{"compound": "AgCuPd", "space_group": "C2/m", "method": "r2SCAN", "L*": 81, "redness (a*)": 2, "CIELAB b* (+ yellow, − blue)": 7, "C*_ab": 7}
{"compound": "MgRh5Sc6", "space_group": "Immm", "method": "r2SCAN", "L*": 71, "redness (a*)": 5, "CIELAB b* (+ yellow, − blue)": 10, "C*_ab": 11}
{"compound": "Pt4AgAu4", "space_group": "I4/mmm", "method": "r2SCAN", "L*": 83, "redness (a*)": 1, "CIELAB b* (+ yellow, − blue)": 5, "C*_ab": 5}
{"compound": "As2ScY2", "space_group": "P4/mbm", "method": "r2SCAN", "L*": 69, "redness (a*)": 2, "CIELAB b* (+ yellow, − blue)": 0.00, "C*_ab": 2}